Within r2SCAN, CdTiSO<sub>6</sub> (P312) is found to have a lowest optical phonon at the zone centre (negative if imaginary) of 69.17 cm⁻¹. Within r2SCAN, TaVPt<sub>6</sub> (Cmmm) (ε<sub>biax</sub> = +2.4% in the (001) plane, all other strains zero) is found to have a lowest optical phonon at the zone centre (negative if imaginary) of 44.83 cm⁻¹. Within r2SCAN+D3(BJ), As5P3 (P3m1) is found to have a lowest optical phonon at the zone centre (negative if imaginary) of 81.67 cm⁻¹. Within r2SCAN+D3(BJ), Ca<sub>2</sub>In<sub>2</sub>S<sub>5</sub> (P-3m1) ((0001) in-plane biaxial strain of +1.6%) is found to have a lowest optical phonon at the zone centre (negative if imaginary) of 33.52 cm⁻¹. InGaSe2I2 (Cm) (+0.75% biaxial strain in the (010) plane) was studied in HSE06+D3(BJ), where its lowest optical phonon at the zone centre (negative if imaginary) equals 31.58 cm⁻¹. Within rVV10, BiSb<sub>3</sub>P<sub>4</sub>Te<sub>4</sub> (P1) is found to have a lowest optical phonon at the zone centre (negative if imaginary) of 23.13 cm⁻¹. Ta<sub>2</sub>Li (P2<sub>1</sub>/m) (external pressure of 10 GPa) was studied in HSE06, where its lowest optical phonon at the zone centre (negative if imaginary) equals 59.21 cm⁻¹. Within EAM (force field), Ti<sub>8</sub>Mo<sub>2</sub>NiPt (I4/mmm) is found to have a lowest optical phonon at the zone centre (negative if imaginary) of 60.52 cm⁻¹. Within vdW-DF2, Cs<sub>2</sub>TiCl<sub>4</sub>Br<sub>2</sub> (C2/m) (at the lattice parameters of Cs<sub>2</sub>HfCl<sub>4</sub>Br<sub>2</sub>) is found to have a lowest optical phonon at the zone centre (negative if imaginary) of 34.16 cm⁻¹. Within r2SCAN, CaO<sub>2</sub> (C2/c) ((001) in-plane biaxial strain of -1.5%) is found to have a lowest optical phonon at the zone centre (negative if imaginary) of 175.1 cm⁻¹, a mean lattice thermal conductivity at 300 K of 16.45 W/(m K) and a mean lattice thermal conductivity at 300 K with a single isotope of each element of 16.72 W/(m K). Within PBEsol, KB<sub>3</sub>S<sub>5</sub> (P1) is found to have a lowest optical phonon at the zone centre (negative if imaginary) of 66.93 cm⁻¹, a mean electronic relative permittivity of 4.436 and a long-wavelength refractive index (mean over directions) of 2.106. Ca2Pt2Sn (Immm) was studied in PET-MAD-S 1.6 (machine-learned potential), where its lowest optical phonon at the zone centre (negative if imaginary) equals 62.98 cm⁻¹. Within rVV10, Ca<sub>2</sub>SCl<sub>2</sub> (P-3m1) is found to have a lowest optical phonon at the zone centre (negative if imaginary) of 91.73 cm⁻¹. Hf<sub>2</sub>VNbN<sub>4</sub> (P3m1) was studied in PBEsol, where its lowest optical phonon at the zone centre (negative if imaginary) equals 92.42 cm⁻¹, its resistivity from phonons at 300 K (in the basal plane) equals 61.67 μΩ cm, its resistivity from phonons at 300 K (along c) equals 49.76 μΩ cm, its electron-phonon coupling constant λ equals 0.486 and its electrons' mean free path at 300 K equals 3.377 nm. ordered ZrS<sub>0.25</sub>Te<sub>1.75</sub> (P3m1) was studied in r2SCAN+rVV10, where its lowest optical phonon at the zone centre (negative if imaginary) equals 11.95 cm⁻¹. ZrCoZn (Cmcm) (uniaxial [001] strain of -0.8%) was studied in PBEsol, where its lowest optical phonon at the zone centre (negative if imaginary) equals 130.8 cm⁻¹. Within r2SCAN+D3(BJ), HfZrSnS6 (Cm) (+2% biaxial strain in the (001) plane) is found to have a lowest optical phonon at the zone centre (negative if imaginary) of 50.97 cm⁻¹. In<sub>3</sub>Ga<sub>3</sub>AlSb<sub>7</sub> (R3m) was studied in PET-MAD-S 1.6 (machine-learned potential), where its lowest optical phonon at the zone centre (negative if imaginary) equals 22.33 cm⁻¹, its mean lattice thermal conductivity at 300 K equals 11.18 W/(m K), its lattice thermal conductivity across the c axis at 300 K equals 12.16 W/(m K), its lattice thermal conductivity along the c axis at 300 K equals 9.211 W/(m K) and its mean lattice thermal conductivity at 300 K with a single isotope of each element equals 11.28 W/(m K). ZrV<sub>4</sub>W (F-43m) (external pressure of 3 GPa) was studied in HSE06, where its lowest optical phonon at the zone centre (negative if imaginary) equals 160.6 cm⁻¹. YScTi (I4mm) was studied in SevenNet-l3i5 (machine-learned potential), where its lowest optical phonon at the zone centre (negative if imaginary) equals 104.8 cm⁻¹. Ti<sub>4</sub>ZrN<sub>4</sub> (I4/m) ((001) in-plane biaxial strain of -1.5%) was studied in r2SCAN, where its lowest optical phonon at the zone centre (negative if imaginary) equals 188.9 cm⁻¹. Within r2SCAN, SrMgAgSn<sub>2</sub> (I-4m2) ([001] axis strained by +3%, remaining dimensions unchanged) is found to have a lowest optical phonon at the zone centre (negative if imaginary) of 43.58 cm⁻¹. Y<sub>2</sub>InBiO<sub>7</sub> (Ama2) was studied in PBEsol, where its lowest optical phonon at the zone centre (negative if imaginary) equals 72.65 cm⁻¹, its mean electronic relative permittivity equals 5.332 and its long-wavelength refractive index (mean over directions) equals 2.309. Within PBEsol, Y<sub>6</sub>C<sub>3</sub>Se<sub>2</sub>S (C2/m) (ε<sub>biax</sub> = +1.5% in the (001) plane, all other strains zero) is found to have a lowest optical phonon at the zone centre (negative if imaginary) of 116.4 cm⁻¹.